Computed values

We ran AM05 on YAlN2 in P4/mmm and found that its formation energy from the elements is -1.03 eV per atom.